Computed values

According to HSE06 hybrid DFT, Ba2 Ca1 In2 O12 Sb2 Sr1 in P1 has a volume of 13.6 Å3/atom.